Computed values

Compound	Symmetry	Method	G [GPa]	Tensile modulus [GPa]	experiment
perovskite CaCrO3	-	PBEsol	102	262	-
magnesium bismuth antimonide (Mg3BiSb)	P3m1	r2SCAN	18	47	-
lithium palladium antimonide (Li3Pd4Sb)	I4/mmm	r2SCAN	28	76	-
calcium copper cadmium oxide (Ca14CuCdO16)	Pmmm	r2SCAN+U	76	188	-
TiZnAl2	P4/mmm	r2SCAN	90	214	-
calcium ruthenium hydride (Ca2RuH6)	Fm-3m	r2SCAN	45	108	-
strontium aluminum germanide (Sr3Al2Ge4)	C2/m	r2SCAN	37	89	-
hexagonal close-packed magnesium metal	-	r2SCAN	22	55	shear modulus 17 GPa (hcp), Young's modulus 44 GPa (hcp, 293 K)
HfTiN	Cmmm	r2SCAN	114	289	-
tantalum germanide (Ta2Ge)	Pnma	r2SCAN	108	278	-
LuVO3	Pnma	r2SCAN+U	95	248	-
manganese platinum fluoride (MnPtF6)	R-3	r2SCAN	22	52	-
Ir3B2	Fdd2	r2SCAN	87	238	-
tetragonal Ba2YCu3O6	P4/mmm	r2SCAN+U	47	123	-
molybdenum nickel phosphide (MoNiP)	P-62m	r2SCAN	101	268	-
Cu8Fe2O5(PO4)4	C2	r2SCAN+U	54	140	-